Simulation summary

V_Ga near the interface of SiO2 on the polar faces of GaN, interface 2: N-polar GaN(000-1) against SiO2, site 3.9 Å into GaN with 4 N neighbours by HISS (remark: one site in one model; a metastable level in HSE06; the defect moves or rebonds away from this site; not converged with the cell's size; an unsure charge correction; the same calculation in HSE06 missed its lab check) → transition level above valence band of GaN (+3/+2) 1.46 eV
N3≡Si• + SH near the polar-face Si3N4/GaN interface, depth 5.1 Å in a-Si3N4 from interface 2 with the N face (000-1) of GaN by DFT-HSE06 (remark: one site in one model; a lower structure may be missing; the passivant also bonds to other atoms; its rebonding leaves an atom further out short of a bond; its depth differs with its charge; this method missed its lab check) → transition level above valence band of GaN (+2/0) 1.84 eV